DFT results

| compound | system | functional | remark | thermodynamic transition level ε(+2/+1) relative to the 4H-SiC valence band maximum [eV] | thermodynamic transition level ε(+1/0) relative to the 4H-SiC valence band maximum [eV] | thermodynamic transition level ε(0/-2) relative to the 4H-SiC valence band maximum [eV] |
|---|---|---|---|---|---|---|
| V_Si near the SiO2/4H-SiC(1-100) interface | at a depth of 2.1 Å in the 4H-SiC from interface 2, site bound to 4 C | TASK | one site in one model; the defect moves or rebonds away from this site; includes a wider rearrangement of the stack; the same calculation in HSE06 missed its lab check | 0.88 | 2.17 | 2.05 |